First-principles data

[rSCAN] Pb3HgMgTe5 (space group R3m): cell volume per atom = 32.0 Å³ per atom